compound  symmetry  system  method  remark  ²⁵Mg isotropic hyperfine coupling constant [MHz]  b(²⁵Mg) = (A∥ − a)/2 [MHz]
MgO  Fm-3m  Ga on Mg's site next to Ga on Mg's site, charge +1, spin 1/2, about C2v symmetry, nucleus: Mg with 6 O at 2.05 to 2.13 Å, 4.32 Å from the atom with the most spin, mean of 2 alike  r2SCAN on HSE06 geometries  this charge is never the stable one; the isotropic part lacks core polarization  -6.95  -0.30